Relaxed structures from a DFT study of these cases:
- MoO2Cl2 adsorbed on a full inhibitor layer of ethanol (bound by EtOH + OH* → C2H5O* + H2O; 3.4 per nm²) on amorphous MoO3 with 4.1 OH per nm² (a model of molybdenum's native oxide)
- the reaction [C2H5O]* + MoO2Cl2 → Cl* + [C2H5O]MoO2Cl at a full inhibitor layer of ethanol (bound by EtOH + OH* → C2H5O* + H2O; 3.4 per nm²) on amorphous MoO3 with 4.1 OH per nm² (a model of molybdenum's native oxide)
- the reaction O-H* + MoO2Cl2 → O-MoO2Cl* + HCl at a full inhibitor layer of ethanol (bound by EtOH + OH* → C2H5O* + H2O; 3.4 per nm²) on amorphous MoO3 with 4.1 OH per nm² (a model of molybdenum's native oxide)
- MoO2Cl2 adsorbed on a full inhibitor layer of ethanol (bound by EtOH + OH* → C2H5O* + H2O; 3.4 per nm²), less one molecule per cell, on amorphous MoO3 with 4.1 OH per nm² (a model of molybdenum's native oxide)
- the reaction [C2H5O]* + MoO2Cl2 → Cl* + [C2H5O]MoO2Cl at a full inhibitor layer of ethanol (bound by EtOH + OH* → C2H5O* + H2O; 3.4 per nm²), less one molecule per cell, on amorphous MoO3 with 4.1 OH per nm² (a model of molybdenum's native oxide)
- the reaction O-H* + MoO2Cl2 → O-MoO2Cl* + HCl at a full inhibitor layer of ethanol (bound by EtOH + OH* → C2H5O* + H2O; 3.4 per nm²), less one molecule per cell, on amorphous MoO3 with 4.1 OH per nm² (a model of molybdenum's native oxide)

They can include metastable forms and reference structures, such as a clean host or a free molecule. Learned potentials proposed many of the starting structures, and made any amorphous part.

A slab (C10Cl2H26Mo25O77), relaxed in r2SCAN+rVV10 with the first 43 atoms held:
140
Lattice="13 0 0 -6.5 11.2583 0 0 0 30" pbc="T T F"
O -2.151 4.494 6
O -0.95 9.185 7.229
O 8.567 1.091 7.396
Mo -2.117 4.834 7.626
O -1.539 6.527 7.747
O 6.435 5.624 7.984
O 9.152 5.327 8.115
O -0.499 4.087 8.322
O 10.257 3.019 8.43
O 5.813 8.746 8.506
O 2.169 2.164 8.592
O 3.189 4.625 8.637
Mo -1.074 8.255 8.609
O 0.763 7.199 8.722
Mo 8.963 1.84 8.828
O 2.924 8.847 8.979
O 7.749 3.328 9.081
Mo 7.602 5.463 9.164
O -2.623 8.65 9.317
O 4.824 2.537 9.488
Mo 2.947 3.269 9.6
O 0.022 9.267 9.84
O 9.829 0.616 9.915
O -0.38 1.605 9.937
O 7.693 7.056 9.885
Mo 1.635 8.255 9.87
Mo -0.291 3.282 9.985
O -5.095 9.765 10.029
O 7.378 1.193 10.089
Mo 6.277 8.704 10.109
O -2.503 11.09 10.23
Mo 6.331 2.698 10.397
O 1.331 3.843 10.587
O 6.424 4.612 10.554
O -1.199 6.78 10.633
O 5.244 7.024 10.683
O 5.21 9.742 10.908
Mo -3.538 9.984 10.949
O 9.081 5.018 10.977
O -1.529 3.874 11.064
O 2.178 7.141 11.236
O 3.85 4.557 11.278
O 2.118 9.838 11.312
O 3.003 2.056 11.45
Mo 9.036 0.245 11.632
O 9.084 2.452 11.687
Mo 4.891 5.776 11.893
O -2.745 8.551 11.976
O 6.005 2.488 12.066
Mo 9.689 4.035 12.27
Mo -1.523 7.205 12.263
O -4.078 10.9 12.344
O 6.988 8.293 12.447
O 10.33 0.181 12.682
O 0.125 7.777 12.743
O 7.554 0.531 12.867
O -2.087 5.657 12.905
Mo 2.731 1.72 13.139
O 0.822 1.9 13.116
O 6.136 5.151 13.099
O 3.913 6.683 13.073
Mo 1.981 7.291 13.232
O 4.597 0.881 13.487
O 11.033 2.981 13.513
O 8.598 4.399 13.605
O 3.213 3.167 13.844
Mo 6.28 1.25 13.939
O 2.314 8.684 14.117
Mo 7.101 8.412 14.172
Mo -0.592 2.169 14.309
O 1.543 6.03 14.273
O -1.921 7.775 14.413
O 6.632 2.891 14.606
O -4.493 9.297 14.593
Mo 6.895 4.851 14.844
O 7.335 6.705 14.863
O 5.704 9.235 14.913
O 2.408 0.766 14.994
O 11.969 0.661 15.097
O 6.437 0.293 15.354
O -0.017 3.207 15.509
O 5.462 4.933 15.736
H -1.383 10.735 15.671
O -2.197 10.184 15.803
H -0.863 5.655 15.857
O 3.824 6.949 16.077
Mo -1.96 8.185 16.092
H 1.402 10.052 16.174
O 3.404 10.328 16.225
O 8.082 4.525 16.254
Mo -4.04 10.88 16.361
O 9.244 1.894 16.535
H -2.092 4.591 16.526
O -0.366 8.337 16.619
Mo 5.177 10.325 16.592
C -1.497 5.484 16.733
H 2.342 8.64 16.672
O -5.761 10.557 16.682
C 2.234 9.719 16.787
O -2.459 6.567 16.88
Cl 2.852 3.913 17.003
O -3.606 8.913 17.14
H 0.138 1.791 17.448
Mo 8.48 3.104 17.439
Mo 3.816 5.917 17.402
H 8.402 7.143 17.548
O 5.219 8.968 17.589
O 2.937 0.56 17.68
H 6.269 0.616 17.741
H 5.063 1.917 17.703
O 11.677 0.409 17.843
H 0.047 4.544 17.852
C -0.677 5.349 17.989
C -4.492 8.136 17.987
H 7.537 8.629 17.972
C -0.574 1.548 18.241
O 6.945 2.497 18.231
H -0.119 6.266 18.186
C 2.073 10.115 18.238
C 5.907 1.505 18.261
H -1.287 2.375 18.325
H 2.029 11.2 18.347
O 2.758 6.644 18.484
O 9.554 3.627 18.644
Cl 5.77 5.806 18.577
H 1.141 9.68 18.606
H -1.317 5.118 18.841
H 2.891 9.731 18.848
H 0.832 0.453 19.444
H -2.97 7.553 19.393
C -3.935 8.063 19.386
C 0.129 1.279 19.551
H 4.722 0.478 19.696
C 5.53 1.211 19.69
H 0.691 2.168 19.844
H -3.814 9.063 19.808
H 8.378 7.502 20.022
H 6.38 0.805 20.24
H 5.181 2.114 20.191
H -0.589 1.044 20.337

A slab (C10Cl2H26Mo25O77), relaxed in r2SCAN+rVV10 with the first 43 atoms held:
140
Lattice="13 0 0 -6.5 11.2583 0 0 0 30" pbc="T T F"
O -2.151 4.494 6
O -0.95 9.185 7.229
O 8.567 1.091 7.396
Mo -2.117 4.834 7.626
O -1.539 6.527 7.747
O 6.435 5.624 7.984
O 9.152 5.327 8.115
O -0.499 4.087 8.322
O 10.257 3.019 8.43
O 5.813 8.746 8.506
O 2.169 2.164 8.592
O 3.189 4.625 8.637
Mo -1.074 8.255 8.609
O 0.763 7.199 8.722
Mo 8.963 1.84 8.828
O 2.924 8.847 8.979
O 7.749 3.328 9.081
Mo 7.602 5.463 9.164
O -2.623 8.65 9.317
O 4.824 2.537 9.488
Mo 2.947 3.269 9.6
O 0.022 9.267 9.84
O 9.829 0.616 9.915
O -0.38 1.605 9.937
O 7.693 7.056 9.885
Mo 1.635 8.255 9.87
Mo -0.291 3.282 9.985
O -5.095 9.765 10.029
O 7.378 1.193 10.089
Mo 6.277 8.704 10.109
O -2.503 11.09 10.23
Mo 6.331 2.698 10.397
O 1.331 3.843 10.587
O 6.424 4.612 10.554
O -1.199 6.78 10.633
O 5.244 7.024 10.683
O 5.21 9.742 10.908
Mo -3.538 9.984 10.949
O 9.081 5.018 10.977
O -1.529 3.874 11.064
O 2.178 7.141 11.236
O 3.85 4.557 11.278
O 2.118 9.838 11.312
O 3.013 2.055 11.441
Mo 9.034 0.243 11.626
O 9.072 2.458 11.73
Mo 4.889 5.779 11.889
O -2.736 8.568 11.971
O 5.97 2.459 12.057
Mo 9.686 4.051 12.286
Mo -1.506 7.225 12.262
O -4.086 10.899 12.347
O 6.931 8.295 12.503
O 10.316 0.181 12.692
O 0.15 7.788 12.728
O 7.527 0.472 12.834
O -2.081 5.696 12.923
Mo 2.749 1.711 13.129
O 0.848 2.013 13.091
O 6.158 5.137 13.052
O 3.928 6.673 13.091
Mo 1.975 7.23 13.236
O 4.574 0.762 13.515
O 11.066 3.02 13.528
O 8.629 4.434 13.633
Mo 6.287 1.194 13.932
O 3.327 3.112 13.857
O 1.517 5.89 14.156
Mo 6.988 8.378 14.235
O 2.307 8.541 14.245
Mo -0.557 2.207 14.304
O -1.839 7.902 14.395
O 6.728 2.851 14.543
O -4.574 9.183 14.726
H -2.232 10.592 14.651
Mo 6.79 4.76 14.821
O 2.269 0.758 14.924
O 7.11 6.68 14.895
O 11.976 0.656 15.011
O 5.613 9.269 14.967
O 6.512 0.311 15.344
O -0.031 3.187 15.572
O 5.319 4.731 15.61
O -2.358 10.293 15.571
H -1.304 5.536 15.803
H 1.397 9.939 16.001
Mo -2.056 8.316 16.065
O 3.336 10.517 16.193
O 7.922 4.646 16.349
Mo -4.131 10.972 16.373
Mo 5.108 10.463 16.544
H -2.619 4.692 16.629
C -1.915 5.522 16.71
O -2.747 6.722 16.735
O -0.519 8.39 16.74
O -5.84 10.616 16.734
C 2.131 10.006 16.797
Cl 3.627 6.679 17.012
H 2.355 9.002 17.16
O -3.489 9.2 17.267
H 8.029 0.685 17.529
O 2.847 0.753 17.611
O 5.079 9.136 17.631
O 11.596 0.613 17.721
H 0.257 1.808 17.739
H 4.957 2.393 17.73
H -0.428 4.55 17.869
C 1.694 10.932 17.905
C -1.064 5.432 17.951
H -0.406 6.298 18.042
Mo 7.335 5.007 18.101
O 6.446 6.484 18.134
H 4.352 4.011 18.159
H 0.75 10.554 18.302
C -0.536 1.494 18.424
C 4.946 3.162 18.506
H -3.947 7.67 18.556
C -3.961 8.76 18.568
H -1.139 2.373 18.67
O 6.326 3.591 18.655
H -4.997 9.088 18.655
H 2.425 10.955 18.714
H -1.686 5.352 18.842
O 8.68 5.126 19.112
Mo 4.434 7.413 19.079
H -5.864 11.235 19.408
O 3.096 8.312 19.559
H -2.063 8.95 19.568
C 0.017 0.836 19.666
H 3.436 2.261 19.69
C -3.088 9.313 19.665
H -3.08 10.404 19.653
C 4.456 2.623 19.823
O 4.303 5.962 19.927
H 0.634 1.559 20.205
H 5.077 1.79 20.155
H 12.216 0.501 20.323
Cl 6.057 8.472 20.379
H 4.459 3.405 20.58
H -3.478 8.981 20.629

A slab (C10Cl2H26Mo25O77), relaxed in r2SCAN+rVV10 with the first 43 atoms held:
140
Lattice="13 0 0 -6.5 11.2583 0 0 0 30" pbc="T T F"
O -2.151 4.494 6
O -0.95 9.185 7.229
O 8.567 1.091 7.396
Mo -2.117 4.834 7.626
O -1.539 6.527 7.747
O 6.435 5.624 7.984
O 9.152 5.327 8.115
O -0.499 4.087 8.322
O 10.257 3.019 8.43
O 5.813 8.746 8.506
O 2.169 2.164 8.592
O 3.189 4.625 8.637
Mo -1.074 8.255 8.609
O 0.763 7.199 8.722
Mo 8.963 1.84 8.828
O 2.924 8.847 8.979
O 7.749 3.328 9.081
Mo 7.602 5.463 9.164
O -2.623 8.65 9.317
O 4.824 2.537 9.488
Mo 2.947 3.269 9.6
O 0.022 9.267 9.84
O 9.829 0.616 9.915
O -0.38 1.605 9.937
O 7.693 7.056 9.885
Mo 1.635 8.255 9.87
Mo -0.291 3.282 9.985
O -5.095 9.765 10.029
O 7.378 1.193 10.089
Mo 6.277 8.704 10.109
O -2.503 11.09 10.23
Mo 6.331 2.698 10.397
O 1.331 3.843 10.587
O 6.424 4.612 10.554
O -1.199 6.78 10.633
O 5.244 7.024 10.683
O 5.21 9.742 10.908
Mo -3.538 9.984 10.949
O 9.081 5.018 10.977
O -1.529 3.874 11.064
O 2.178 7.141 11.236
O 3.85 4.557 11.278
O 2.118 9.838 11.312
O 3.013 2.057 11.443
Mo 9.03 0.244 11.624
O 9.074 2.458 11.734
Mo 4.89 5.778 11.887
O -2.729 8.573 11.974
O 5.972 2.46 12.058
Mo 9.683 4.054 12.289
Mo -1.504 7.226 12.263
O -4.09 10.902 12.344
O 6.962 8.287 12.475
O 10.312 0.183 12.689
O 0.154 7.784 12.729
O 7.526 0.475 12.84
O -2.084 5.699 12.923
O 6.162 5.139 13.045
Mo 2.753 1.71 13.131
O 0.856 2.039 13.099
O 3.93 6.671 13.093
Mo 1.976 7.218 13.236
O 4.576 0.751 13.506
O 11.074 3.03 13.538
O 8.627 4.431 13.637
Mo 6.281 1.197 13.932
O 3.35 3.102 13.862
O 1.515 5.87 14.143
Mo 7.005 8.371 14.208
Mo -0.553 2.208 14.307
O 2.304 8.52 14.258
O -1.832 7.9 14.397
O 6.707 2.86 14.552
H -2.236 10.58 14.647
O -4.564 9.18 14.714
Mo 6.771 4.763 14.825
O 2.266 0.751 14.918
O 7.123 6.679 14.879
O 5.615 9.254 14.917
O 11.977 0.633 14.964
O 6.504 0.319 15.346
O -0.045 3.15 15.61
O 5.287 4.769 15.587
O -2.359 10.288 15.569
H -1.336 5.498 15.811
H 1.383 9.951 15.985
Mo -2.055 8.311 16.067
O 3.321 10.549 16.135
O 7.877 4.659 16.37
Mo -4.142 10.96 16.367
Mo 5.093 10.464 16.482
H -2.671 4.685 16.64
C -1.951 5.503 16.717
O -2.759 6.718 16.729
O -0.522 8.379 16.749
O -5.852 10.59 16.714
C 2.132 10.029 16.766
Cl 3.592 6.649 17.104
H 2.374 9.027 17.127
O -3.485 9.198 17.266
H 8.029 0.704 17.505
O 2.821 0.742 17.609
O 5.038 9.129 17.56
O 11.593 0.595 17.686
H 4.849 2.518 17.739
H -0.521 4.486 17.911
C 1.709 10.954 17.88
H 0.111 1.912 18.04
C -1.107 5.405 17.962
H -0.406 6.238 18.032
Mo 7.303 5.056 18.121
H 4.285 4.144 18.188
O 6.467 6.563 18.157
H 0.777 10.568 18.296
C 4.859 3.278 18.525
C -0.51 1.213 18.608
H -3.916 7.688 18.587
C -3.914 8.779 18.589
O 6.248 3.673 18.676
H -4.941 9.124 18.711
H 2.455 10.985 18.674
H -1.737 5.382 18.852
H 0.131 0.434 19.031
O 8.654 5.127 19.129
Mo 4.438 7.515 19.103
H 11.019 2.659 19.237
H -1.976 8.957 19.515
O 3.076 8.376 19.58
C -2.994 9.33 19.647
H -2.977 10.421 19.627
C 11.684 1.914 19.676
H 3.327 2.401 19.699
C 4.357 2.735 19.836
O 4.405 6.105 20.027
H 11.09 1.196 20.242
H 4.955 1.881 20.156
Cl 6.034 8.733 20.304
H -0.638 2.422 20.364
H 4.381 3.507 20.603
H -3.349 9.008 20.627

A slab (C10H26Mo24O75), relaxed in r2SCAN+rVV10 with the first 43 atoms held:
135
Lattice="13 0 0 -6.5 11.2583 0 0 0 27.5" pbc="T T F"
O -2.151 4.494 6
O -0.95 9.185 7.229
O 8.567 1.091 7.396
Mo -2.117 4.834 7.626
O -1.539 6.527 7.747
O 6.435 5.624 7.984
O 9.152 5.327 8.115
O -0.499 4.087 8.322
O 10.257 3.019 8.43
O 5.813 8.746 8.506
O 2.169 2.164 8.592
O 3.189 4.625 8.637
Mo -1.074 8.255 8.609
O 0.763 7.199 8.722
Mo 8.963 1.84 8.828
O 2.924 8.847 8.979
O 7.749 3.328 9.081
Mo 7.602 5.463 9.164
O -2.623 8.65 9.317
O 4.824 2.537 9.488
Mo 2.947 3.269 9.6
O 0.022 9.267 9.84
O 9.829 0.616 9.915
O -0.38 1.605 9.937
O 7.693 7.056 9.885
Mo 1.635 8.255 9.87
Mo -0.291 3.282 9.985
O -5.095 9.765 10.029
O 7.378 1.193 10.089
Mo 6.277 8.704 10.109
O -2.503 11.09 10.23
Mo 6.331 2.698 10.397
O 1.331 3.843 10.587
O 6.424 4.612 10.554
O -1.199 6.78 10.633
O 5.244 7.024 10.683
O 5.21 9.742 10.907
Mo -3.538 9.984 10.949
O 9.081 5.018 10.977
O -1.529 3.874 11.064
O 2.178 7.141 11.236
O 3.85 4.557 11.278
O 2.118 9.838 11.312
O 3.029 2.06 11.463
Mo 9.028 0.247 11.628
O 9.086 2.451 11.693
Mo 4.9 5.77 11.888
O -2.739 8.568 11.975
O 5.973 2.458 12.058
Mo 9.685 4.038 12.276
Mo -1.511 7.224 12.26
O -4.075 10.907 12.348
O 6.982 8.276 12.43
O 10.322 0.182 12.676
O 0.149 7.768 12.734
O 7.55 0.531 12.862
O -2.103 5.71 12.934
Mo 2.764 1.707 13.148
O 0.87 2.001 13.118
O 6.144 5.154 13.092
O 3.925 6.662 13.083
Mo 1.973 7.196 13.224
O 11.07 3.025 13.522
O 4.59 0.747 13.573
O 8.607 4.393 13.604
O 3.348 3.103 13.881
Mo 6.293 1.23 13.97
O 1.514 5.847 14.135
Mo 7.044 8.388 14.16
O 2.31 8.5 14.238
Mo -0.572 2.172 14.298
O -1.82 7.944 14.406
O 6.565 2.917 14.594
O -4.57 9.291 14.624
H -2.161 10.628 14.816
O 11.935 0.604 14.924
Mo 6.825 4.832 14.866
O 7.302 6.703 14.855
O 5.61 9.185 14.865
O 2.296 0.784 14.989
O 6.569 0.346 15.374
O -0.069 3.095 15.619
O -2.35 10.285 15.71
O 5.415 4.982 15.752
H -1.12 5.627 15.751
H 1.332 9.726 16.029
Mo -2.082 8.273 16.083
O 3.248 10.41 16.093
O 8.071 4.517 16.242
H -2.443 4.624 16.346
Mo -4.192 10.924 16.381
Mo 5.03 10.37 16.468
C -1.813 5.483 16.585
O -2.727 6.622 16.659
C 2.142 9.762 16.749
O -5.912 10.572 16.656
O -0.571 8.339 16.822
H 4.888 2.417 16.953
H 2.46 8.742 16.984
O -3.654 9.043 17.195
O 5.029 9.039 17.496
O 11.494 0.522 17.647
H 7.995 0.309 17.729
O 2.731 0.614 17.711
H 0.16 1.693 17.81
H -0.394 4.469 17.791
H 8.29 7.362 17.759
C 5.29 2.203 17.95
O 6.705 2.453 17.893
C -1.079 5.313 17.89
Mo 7.91 3.834 17.997
C 1.758 10.541 17.984
H 5.185 1.134 18.138
H -0.488 6.2 18.123
C -4.442 8.329 18.186
H 7.644 8.904 18.337
C -0.666 1.349 18.439
H 0.883 10.061 18.426
O 9.404 3.231 18.528
H -1.276 2.214 18.711
H -1.774 5.109 18.705
H 2.565 10.549 18.718
H 4.707 4.104 18.787
H 3.551 2.782 19.019
C 4.61 3.039 19.003
O 7.408 5.069 19.042
H -2.746 7.601 19.292
H -6.054 11.013 19.369
C -3.66 8.172 19.464
C -0.169 0.608 19.658
H -3.398 9.145 19.884
H 5.033 2.84 19.989
H -4.267 7.627 20.189
H 11.997 0.255 20.266
H 0.443 1.279 20.263

A slab (C10H26Mo24O75), relaxed in r2SCAN+rVV10 with the first 43 atoms held:
135
Lattice="13 0 0 -6.5 11.2583 0 0 0 27.5" pbc="T T F"
O -2.151 4.494 6
O -0.95 9.185 7.229
O 8.567 1.091 7.396
Mo -2.117 4.834 7.626
O -1.539 6.527 7.747
O 6.435 5.624 7.984
O 9.152 5.327 8.115
O -0.499 4.087 8.322
O 10.257 3.019 8.43
O 5.813 8.746 8.506
O 2.169 2.164 8.592
O 3.189 4.625 8.637
Mo -1.074 8.255 8.609
O 0.763 7.199 8.722
Mo 8.963 1.84 8.828
O 2.924 8.847 8.979
O 7.749 3.328 9.081
Mo 7.602 5.463 9.164
O -2.623 8.65 9.317
O 4.824 2.537 9.488
Mo 2.947 3.269 9.6
O 0.022 9.267 9.84
O 9.829 0.616 9.915
O -0.38 1.605 9.937
O 7.693 7.056 9.885
Mo 1.635 8.255 9.87
Mo -0.291 3.282 9.985
O -5.095 9.765 10.029
O 7.378 1.193 10.089
Mo 6.277 8.704 10.109
O -2.503 11.09 10.23
Mo 6.331 2.698 10.397
O 1.331 3.843 10.587
O 6.424 4.612 10.554
O -1.199 6.78 10.633
O 5.244 7.024 10.683
O 5.21 9.742 10.907
Mo -3.538 9.984 10.949
O 9.081 5.018 10.977
O -1.529 3.874 11.064
O 2.178 7.141 11.236
O 3.85 4.557 11.278
O 2.118 9.838 11.312
O 3.009 2.065 11.458
Mo 9.026 0.249 11.63
O 9.103 2.445 11.675
Mo 4.895 5.775 11.886
O -2.736 8.56 11.973
O 6.001 2.483 12.064
Mo 9.692 4.033 12.269
Mo -1.52 7.208 12.263
O -4.088 10.909 12.337
O 7.072 8.283 12.401
O 10.326 0.176 12.671
O 0.14 7.746 12.745
O 7.572 0.559 12.912
O -2.103 5.672 12.912
O 6.186 5.19 13.047
Mo 2.763 1.71 13.147
O 3.913 6.647 13.093
O 0.864 1.962 13.154
Mo 1.946 7.117 13.232
O 4.61 0.803 13.439
O 11.073 2.986 13.533
O 8.616 4.342 13.619
Mo 6.25 1.266 13.941
O 3.322 3.124 13.869
O 1.474 5.693 14.011
Mo 7.198 8.354 14.128
Mo -0.58 2.13 14.321
O -1.875 7.827 14.392
O 2.231 8.327 14.376
O 6.463 2.955 14.584
O -4.444 9.3 14.59
Mo 6.843 4.861 14.834
O 7.526 6.66 14.788
O 11.954 0.543 14.937
O 5.75 9.076 14.879
O 2.449 0.759 14.994
O 6.401 0.373 15.393
O 5.402 5.217 15.606
O -0.081 3.039 15.651
H -1.138 5.463 15.833
H -1.39 10.721 15.752
O -2.196 10.163 15.886
H 1.416 9.816 16.023
Mo -2.07 8.14 16.081
O 3.371 10.343 16.086
H -2.597 4.529 16.173
O 7.906 4.415 16.323
Mo -4.061 10.879 16.371
Mo 5.146 10.308 16.452
H 3.546 3.858 16.63
C -1.941 5.314 16.56
O -2.766 6.505 16.647
O -5.798 10.577 16.621
O -0.526 8.114 16.754
C 2.139 10.101 16.785
O -3.677 8.907 17.162
H 1.855 11.076 17.197
H 2.579 8.095 17.423
H 7.395 8.217 17.447
O 5.241 9.043 17.558
O 11.555 0.43 17.688
O 2.865 0.548 17.709
C 3.381 3.867 17.707
H -0.781 4.088 17.858
H 2.572 4.57 17.917
C -1.392 4.989 17.926
C 2.264 9.047 17.851
H 3.077 2.872 18.027
Mo 7.513 3.725 18.044
H 8.687 7.153 18.025
C -4.644 8.188 17.964
H 4.925 5.316 18.137
O 5.702 3.387 18.162
O 8.372 2.289 18.31
H -0.762 5.804 18.288
H 1.278 8.905 18.294
C 4.621 4.31 18.443
H -2.202 4.828 18.641
H 2.963 9.337 18.636
H 0.205 0.933 18.778
C 12.193 0.547 18.952
O 7.977 4.878 19.197
C -4.744 8.81 19.335
H -5.041 9.857 19.275
H 11.295 2.453 19.399
H 5.78 10.798 19.381
H 4.478 4.3 19.526
C 11.387 1.463 19.843
H 7.509 8.268 19.918
H -3.788 8.75 19.857
H 10.384 1.066 19.997
H 11.884 1.557 20.81

A slab (C10Cl2H26Mo25O77), relaxed in r2SCAN+rVV10 with the first 43 atoms held:
140
Lattice="13 0 0 -6.5 11.2583 0 0 0 30" pbc="T T F"
O -2.151 4.494 6
O -0.95 9.185 7.229
O 8.567 1.091 7.396
Mo -2.117 4.834 7.626
O -1.539 6.527 7.747
O 6.435 5.624 7.984
O 9.152 5.327 8.115
O -0.499 4.087 8.322
O 10.257 3.019 8.43
O 5.813 8.746 8.506
O 2.169 2.164 8.592
O 3.189 4.625 8.637
Mo -1.074 8.255 8.609
O 0.763 7.199 8.722
Mo 8.963 1.84 8.828
O 2.924 8.847 8.979
O 7.749 3.328 9.081
Mo 7.602 5.463 9.164
O -2.623 8.65 9.317
O 4.824 2.537 9.488
Mo 2.947 3.269 9.6
O 0.022 9.267 9.84
O 9.829 0.616 9.915
O -0.38 1.605 9.937
O 7.693 7.056 9.885
Mo 1.635 8.255 9.87
Mo -0.291 3.282 9.985
O -5.095 9.765 10.029
O 7.378 1.193 10.089
Mo 6.277 8.704 10.109
O -2.503 11.09 10.23
Mo 6.331 2.698 10.397
O 1.331 3.843 10.587
O 6.424 4.612 10.554
O -1.199 6.78 10.633
O 5.244 7.024 10.683
O 5.21 9.742 10.908
Mo -3.538 9.984 10.949
O 9.081 5.018 10.977
O -1.529 3.874 11.064
O 2.178 7.141 11.236
O 3.85 4.557 11.278
O 2.118 9.838 11.312
O 3.014 2.059 11.432
Mo 9.02 0.248 11.622
O 9.088 2.459 11.703
Mo 4.882 5.787 11.894
O -2.741 8.56 11.963
O 5.984 2.465 12.06
Mo 9.676 4.048 12.288
Mo -1.509 7.218 12.269
O -4.087 10.9 12.354
O 7.036 8.335 12.504
O 10.307 0.191 12.683
O 0.159 7.779 12.702
O 7.521 0.519 12.841
O -2.098 5.678 12.912
O 6.193 5.201 13.002
Mo 2.733 1.686 13.103
O 0.828 1.904 13.105
O 3.918 6.685 13.1
Mo 1.998 7.325 13.231
O 4.571 0.792 13.489
O 11.062 2.982 13.545
O 8.595 4.367 13.646
Mo 6.247 1.203 13.932
O 3.246 3.089 13.884
O 2.359 8.748 14.061
Mo 7.148 8.353 14.23
Mo -0.588 2.116 14.314
O 1.575 6.113 14.335
O -1.786 7.865 14.374
O 6.498 2.895 14.579
Mo 6.76 4.791 14.837
O 7.38 6.654 14.827
O -4.451 9.259 14.755
O 11.931 0.567 15.024
O 2.358 0.738 14.967
O 5.737 9.12 14.995
O 6.539 0.323 15.359
O 5.225 5.101 15.437
O -0.019 3.071 15.581
H 10.075 4.855 15.629
H -1.331 5.587 15.823
O -2.29 10.17 15.779
Mo -2.062 8.259 16.051
C -2.296 5.428 16.315
O 3.398 10.215 16.322
Mo -3.975 10.819 16.257
H 2.514 8.367 16.434
H 1.42 9.749 16.365
O 7.619 4.543 16.462
O -2.979 6.688 16.524
H 3.493 3.694 16.585
Mo 5.187 10.352 16.597
O -5.683 10.592 16.671
H 7.171 0.988 16.765
O -0.575 8.133 16.84
C 2.332 9.371 16.823
H 3.724 6.084 17.314
H -1.648 3.745 17.445
O -3.574 9.066 17.39
H 8.012 7.569 17.481
C 3.58 3.95 17.645
C -2.113 4.715 17.633
H 2.097 5.464 17.606
O 3.089 0.671 17.678
O 5.376 9.119 17.712
O 11.708 0.523 17.758
Cl 7.635 1.646 17.808
C 3.145 5.371 17.9
O 4.948 3.681 18.028
Mo 6.539 4.618 18.088
H 9.929 4.556 18.13
H 2.978 3.25 18.226
O 6.152 6.253 18.243
C -4.531 8.299 18.151
H -1.458 5.284 18.296
C 2.272 9.384 18.331
H 7.693 8.987 18.483
H 1.423 8.765 18.626
H 2.112 10.393 18.711
H 0.251 1.384 18.77
H 3.173 8.962 18.776
C 12.385 0.752 18.994
H 3.236 5.627 18.957
H -3.071 6.964 19.014
C -3.879 7.62 19.332
H 6.243 11.05 19.377
Mo 3.593 0.332 19.45
O 7.434 4.207 19.462
H 11.081 2.373 19.565
Cl -1.03 10.357 19.632
H 8.372 7.016 19.848
C 11.441 1.425 19.963
H -3.488 8.352 20.038
H 10.584 0.784 20.17
O 3.788 1.807 20.23
O -4.182 10.806 20.225
H 11.966 1.615 20.9
